Computed values

r2SCAN+U gives Li$_6$CrO$_5$Br [I$\bar{4}$m2] a site moments (Cr) of 0.78 μB.

r²SCAN gives LiMgPtO$_4$ [Imma] a site moments (Pt) of 0.29 μB.

r2SCAN+rVV10 predicts that Rb$_3$Li$_2$NpCl$_9$ [P$\bar{3}$m1] has a site moments (Np) of 2.85 μB.

r²SCAN gives K2PbCuF8 [P-1] a site moments (Cu) of 0.73 μB.

r²SCAN predicts that Nb$_2$Mn$_{21}$B$_6$ [Fm$\bar{3}$m] has a site moments (Nb) of -0.58 μB.

r²SCAN predicts that Rb2Zn3RuF12 [R-3m, no. 166] has a site moments (Ru) of 1.20 μB.

r²SCAN predicts that Fe$_2$Ni$_2$Pd$_2$Pt [C2/m] has a site moments (Fe) of 3.31 μB, a site moments (Ni) of 0.85 μB, a site moments (Pd) of 0.31 μB and a site moments (Pt) of 0.39 μB.

r²SCAN gives K$_7$SrGd$_2$B$_{15}$O$_{30}$ [R32] a site moments (Gd) of 6.84 μB.

r²SCAN gives HfNb$_3$Fe$_8$ [P3m1] a site moments (Hf) of -0.45 μB.

r2SCAN+rVV10 predicts that RbAg2ReCl8 [P-1] has a site moments (Ag) of -0.13 μB and a site moments (Re) of 1.62 μB.

r²SCAN predicts that VNi$_6$Pt$_5$ [Immm] has a site moments (V) of -1.19 μB.

r2SCAN+U gives MgMnSbO$_6$ [P$\bar{3}$1c] a site moments (Mn) of 2.58 μB and a site moments (O) of -0.15 μB.

r²SCAN predicts that ScCo$_4$Zn [F$\bar{4}$3m] has a site moments (Sc) of -0.38 μB, a site moments (Co) of 1.76 μB and a site moments (Zn) of -0.06 μB.

r²SCAN gives YRh$_2$Bi [P4/mmm] a site moments (Rh) of 0.26 μB and a site moments (Bi) of 0.03 μB.

r²SCAN gives FeCo$_4$ [C2/m] a site moments (Fe) of 2.92 μB.

r2SCAN+U predicts that GaPuO$_3$ [Pnma] has a site moments (Pu) of 4.46 μB.

r²SCAN gives U3CrSb5 [P63/mcm] a site moments (U) of 2.47 μB and a site moments (Cr) of 3.53 μB.

r2SCAN+U+rVV10 gives NaSrFe2Cl8 [C2/m] a site moments (Fe) of 3.72 μB.

r2SCAN+U predicts that EuNiAmSbO$_6$ [F$\bar{4}$3m] has a site moments (Eu) of 6.59 μB, a site moments (Ni) of -1.70 μB, a site moments (Am) of 6.11 μB and a site moments (O) of -0.06 μB.

r²SCAN gives Co$_3$GeSe$_5$ [P2/m] a site moments (Ge) of -0.03 μB.

r2SCAN+U gives Tl5U2Br12 [C2/m] a site moments (U) of 2.34 μB.

r2SCAN+U gives K$_3$Ba$_2$WO$_6$ [P$\bar{1}$] a site moments (W) of 0.44 μB.

r²SCAN predicts that Rb$_4$IrF$_{10}$ [I4/m] has a site moments (Ir) of 0.27 μB.

r2SCAN+U predicts that Rb2SrPuBr6 [P21/c] has a site moments (Pu) of 5.60 μB.

r²SCAN predicts that Sc$_3$RhAg [Cmcm] has a site moments (Rh) of 0.05 μB.

r2SCAN+U gives CuPdF$_4$ [P2$_1$/c] a site moments (Cu) of 0.76 μB and a site moments (Pd) of 0.03 μB.

r2SCAN+U predicts that Ca$_2$MnRuO$_6$ [C2/m] has a site moments (Mn) of 3.24 μB and a site moments (Ru) of -1.45 μB.

r2SCAN+rVV10 gives VAt$_3$ [P6$_3$/mcm] a site moments (V) of 2.13 μB and a site moments (At) of -0.08 μB.

r²SCAN predicts that RbK2AmV2O8 [P-3m1, No. 164] has a site moments (Am) of 5.34 μB and a site moments (V) of 0.04 μB.

r2SCAN+U predicts that K$_2$NiRhF$_6$ [I4/mmm] has a site moments (Ni) of 1.71 μB and a site moments (Rh) of -0.65 μB.

r²SCAN predicts that SrMgNi$_4$ [F$\bar{4}$3m] has a site moments (Ni) of 0.42 μB.

r2SCAN+U gives TlCeCu2F8 [I422] a site moments (Ce) of -0.80 μB, a site moments (Cu) of 0.71 μB and a site moments (F) of 0.05 μB.